Computed values

Task: estimate the HSE03 result for SrNiCu2Ga4(10-10) [R-3m, rhombohedral] (5.9 Å thick film) (remark: doubtful: it includes the strain energy of another functional's geometry).
Answer: specific surface energy 1.06 J m⁻²

Q: What does AM05 give for Rb2K4SbBi [P-6m2, hexagonal] (remark: doubtful: it includes the strain energy of another functional's geometry)?
A: The E_f is -0.33 eV/atom.